Within r2SCAN+rVV10, Si2Cl6 on Si0.5Ge0.5(100) with Si–OH and Ge–H on every dimer, arranged on alternate sides of the row (undissociated, 0.82 molecules/nm²) (remark: one random arrangement of the alloy) is found to have a shortest nonbonded distance from Si of the adsorbed species to O of the substrate surface of 2.92 Å, a largest Si-Si bond length change, adsorbed minus free molecule of 0.029 Å and a largest Si-Cl bond length change, adsorbed minus free molecule of 0.015 Å.